low-density non-crystalline InGaZnO4 (mass density 5.24 g/cm³), O atom (bonded to 2 In, 1 Ga and 1 Zn; 3.91 Å from the defect) at an O vacancy holding one H (charge -1; as H on metal; the missing O was bonded to 2 Ga and 2 Zn; nearest metals Ga at 1.8 Å, Zn at 2.5 Å, Ga at 2.9 Å, In at 3.3 Å and Zn at 3.5 Å) by r²SCAN (remark: such values missed their lab check; a learned potential made the glass; it may ionize in a larger cell; metals trap two of the electrons, and in HSE06 such forms are almost never as stable as charge +1; includes a lasting rearrangement of the glass) → electric quadrupole coupling constant C_Q of the O-17 nucleus 3.18 MHz, quadrupolar asymmetry parameter ηQ 0.51